First-principles data

Q: What does MS1 give for rubidium barium gold bromide (Rb13Ba2Au5Br10) (#79) (distant dopant pair)?
A: The computed widest gap near the Fermi level is 2.978 eV and the computed gap between filled and empty levels is 0.000 eV.

Task: estimate the PBEsol result for the (100) face of Zn-In compound Zn2In3 (#127) (10.8 Å thick layer).
Answer: surface energy 0.62 J/m2

Task: estimate the r2SCAN result for vanadium manganese gallium carbide (V3MnGa2C2) (#156).
Answer: density of states within about 0.4 eV of the Fermi level 0.480 states/eV per atom, spin polarisation near the Fermi level -9.62 % and largest spin moment on one atom 2.534 μB

Task: estimate the PBEsol result for the Zr-Fe-Cu compound Zr3Fe2Cu (#123).
Answer: lowest optical phonon at the zone centre (negative if imaginary) 57.81 cm⁻¹

Task: estimate the HSE06 result for Br substituting for O (next to 1 Cu) in Sr2CuO3 (Immm) (1 in 15) (remark: doubtful: the run may have ended in a false, metastable or unconverged electronic or spin state).
Answer: density of states within about 0.4 eV of the Fermi level 0.103 states/eV per atom

Q: What does LDA give for neutral Co_Ni in iron cobalt nickel sulfide (FeCoNi4S8) (#119) (pure-element reservoirs, 28-atom supercell) (remark: doubtful: it includes the strain energy of another functional's geometry)?
A: The defect formation energy is -0.29 eV.

Q: What does HSE06 give for a SrGaSiH(11-20) slab (#156) (8.3 Å thick layer)?
A: The ionization energy is 4.22 eV.

Task: estimate the LDA result for CeHg (Pm-3m) (remark: doubtful: it includes the strain energy of another functional's geometry).
Answer: energy of formation -0.26 eV/atom

Q: What does LDA give for MgZnCdHgTe4 (I-4) (remark: doubtful: it includes the strain energy of another functional's geometry)?
A: The energy of formation is -0.43 eV/atom.

Task: estimate the r2SCAN+D4 result for a neutral P-on-Ga antisite in InGaAlP3 (P21) (24-atom cell).
Answer: computed widest gap near the Fermi level 0.438 eV and computed gap between filled and empty levels 0.000 eV

Task: estimate the LDA result for InTaOBr4 (#5).
Answer: hole mass (harmonic mean over directions) 0.459 m_e

Q: What does r2SCAN give for S substituting for As (site 4 of 4) in In3GaAs4 (Pm) (1 in 16)?
A: The lattice constant a is 6.930 Å, the lattice constant b is 4.250 Å, the lattice constant c is 7.361 Å, the mean distance from the doped site to its 4 nearest neighbours is 2.621 Å and the change in volume per atom is 0.407 %.